At the optB88-vdW//rev-vdW-DF2 level, the dissociation of adsorbed Al(CH3CH(CH2)CH3)3Br into adsorbed Al(CH3CH(CH2)CH3)3 and Br on Al-terminated Al3Ta(110) (remark: the same calculation in rev-vdW-DF2 missed its lab check) shows an ETS − EIS, with the adsorbed reactant as initial state of 0.41 eV.
At the RPBE//rev-vdW-DF2 level, scission of surface-bound Si(CH3)3(OH) into surface-bound Si(CH3)3 and OH on Ru(0001) shows an ETS − EIS, with the adsorbed reactant as initial state of 1.47 eV and a TS energy vs. gas-phase reactant of 1.55 eV.
At the RPBE//rev-vdW-DF2 level, the reaction HiPr-amd* → iPr-amd* + H* on Ni/Si-terminated NiSi(111) (HiPr-amd: N,N'-diisopropylacetamidine, iPr-amd: N,N'-diisopropylacetamidinate) shows an ETS − EIS, with the adsorbed reactant as initial state of 0.71 eV and a TS energy vs. gas-phase reactant of 0.46 eV.
At the optB88-vdW//rev-vdW-DF2 level, SiHF3* → SiHF2* + F* on Mo(111) (remark: the same calculation in rev-vdW-DF2 missed its lab check; it probably has a faster way to split; the saddle is mainly another motion than the bond's breaking) shows an ETS − EIS, with the adsorbed reactant as initial state of 0.17 eV and a TS energy vs. gas-phase reactant of -0.22 eV.
At the RPBE//rev-vdW-DF2 level, HN(CH3)2(ads) → N(CH3)2(ads) + H(ads) on Si-terminated NiSi2(111) shows an ETS − EIS, with the adsorbed reactant as initial state of 1.11 eV and a TS energy vs. gas-phase reactant of 0.72 eV.
At the optB88-vdW//rev-vdW-DF2 level, the surface reaction SiCH3* → CH3* + Si* on the Ni-terminated δ-Ni2Si(100) surface (axes b < a < c) (remark: the same calculation in rev-vdW-DF2 missed its lab check; the surface itself rearranges) shows an ETS − EIS, with the adsorbed reactant as initial state of 0.92 eV.
At the r2SCAN+rVV10//rev-vdW-DF2 level, cyclo[CH(SiI)CHCHCHCH]* -> (Cp)* + SiI* on Si-terminated CoSi2(111) (remark: the same calculation in rev-vdW-DF2 missed its lab check) shows an ETS − EIS, with the adsorbed reactant as initial state of 0.64 eV.
According to RPBE//rev-vdW-DF2, the reaction Al(CH3CH(CH2)CH3)2(N(CH3)2)* → Al(CH3CH(CH2)CH3)2* + N(CH3)2* on Al/Sc-terminated Al3Sc(111) has an ETS − EIS, with the adsorbed reactant as initial state of 0.66 eV and a TS energy vs. gas-phase reactant of 0.61 eV.
At the r2SCAN+rVV10//rev-vdW-DF2 level, the reaction CH2NH2* → CHNH2* + H* on Si-terminated tetragonal WSi2(112) (remark: the same calculation in rev-vdW-DF2 missed its lab check; the barrier may be too low, as DFT didn't follow the whole path) shows an ETS − EIS, with the adsorbed reactant as initial state of 1.24 eV.
According to r2SCAN+rVV10//rev-vdW-DF2, the reaction SiCH3* → CH3* + Si* on Ir(111) (remark: the same calculation in rev-vdW-DF2 missed its lab check) has an ETS − EIS, with the adsorbed reactant as initial state of 1.58 eV.
At the RPBE//rev-vdW-DF2 level, the dissociation of adsorbed WO into adsorbed W and O on W(110) shows an ETS − EIS, with the adsorbed reactant as initial state of 0.95 eV.
According to optB88-vdW//rev-vdW-DF2, Pt(CH2)(CH3)(CO)2* → Pt(CH3)(CO)2* + CH2* over the Si-terminated (011) facet of PtSi (b < a < c) (remark: the same calculation in rev-vdW-DF2 missed its lab check) has an ETS − EIS, with the adsorbed reactant as initial state of 0.61 eV.
According to r2SCAN+rVV10//rev-vdW-DF2, the reaction Al(N(CH3)2)* → Al* + N(CH3)2* on Al-terminated γ-TiAl(110) (remark: the same calculation in rev-vdW-DF2 missed its lab check; the slab's lower magnetic state isn't used) has an ETS − EIS, with the adsorbed reactant as initial state of 1.17 eV.
According to r2SCAN+rVV10//rev-vdW-DF2, SiClN(CH3)2(ads) → SiN(CH3)2(ads) + Cl(ads) on Si-terminated Mo5Si3(110) (remark: the same calculation in rev-vdW-DF2 missed its lab check) has an ETS − EIS, with the adsorbed reactant as initial state of 0.60 eV.
According to RPBE//rev-vdW-DF2, HCO* → CO* + H* on Rh(211) has an ETS − EIS, with the adsorbed reactant as initial state of 0.05 eV.
According to RPBE//rev-vdW-DF2, the reaction C2H6* → 2 CH3* on N/Ti-terminated TiN(100) (remark: the reactant is unbound in this method, so this means little) has an ETS − EIS, with the adsorbed reactant as initial state of 3.19 eV.
According to RPBE//rev-vdW-DF2, the reaction P2* → 2 P* on Al-terminated θ-CuAl2(001) (remark: the surface itself rearranges) has an ETS − EIS, with the adsorbed reactant as initial state of 0.26 eV.
According to RPBE//rev-vdW-DF2, the surface reaction HCHO(ads) → HCO(ads) + H(ads) on C49-TiSi2(021) with Si termination (lattice parameters a < c < b) (remark: the surface itself rearranges) has an ETS − EIS, with the adsorbed reactant as initial state of 1.14 eV.
According to r2SCAN+rVV10//rev-vdW-DF2, the reaction SiCH3* → CH3* + Si* on Si-terminated hexagonal MoSi2(10-11) (remark: the same calculation in rev-vdW-DF2 missed its lab check) has an ETS − EIS, with the adsorbed reactant as initial state of 1.64 eV.
According to optB88-vdW//rev-vdW-DF2, AlH(N(CH3)2)* → Al(N(CH3)2)* + H* on the Al/Rh-terminated RhAl(110) surface (remark: the same calculation in rev-vdW-DF2 missed its lab check) has an ETS − EIS, with the adsorbed reactant as initial state of 0.04 eV.
At the RPBE//rev-vdW-DF2 level, the decomposition CH3NH2* → CH2NH2* + H* over Si-terminated IrSi(011), indexed with b < a < c shows an ETS − EIS, with the adsorbed reactant as initial state of 1.72 eV and a TS energy vs. gas-phase reactant of 0.79 eV.
According to rev-vdW-DF2, AlHI2(ads) → AlI2(ads) + H(ads) on Al-terminated Al3Ti(110) (remark: this method missed its lab check) has an ETS − EIS, with the adsorbed reactant as initial state of 0.40 eV and a TS energy vs. gas-phase reactant of -1.93 eV.
According to optB88-vdW//rev-vdW-DF2, SiH3N(CH3)2* → SiH2N(CH3)2* + H* on Ru/Si-terminated RuSi(110) with the CsCl structure (remark: the same calculation in rev-vdW-DF2 missed its lab check; the saddle has no imaginary mode on a rigid slab; it probably has a faster way to split) has an ETS − EIS, with the adsorbed reactant as initial state of 0.11 eV and a TS energy vs. gas-phase reactant of -1.83 eV.
According to optB88-vdW//rev-vdW-DF2, the reaction Ti(N(CH3)2)(Cp)* → Ti(Cp)* + N(CH3)2* on Si-terminated TiSi(210) (axes b < c < a) (remark: the same calculation in rev-vdW-DF2 missed its lab check) has an ETS − EIS, with the adsorbed reactant as initial state of 1.06 eV.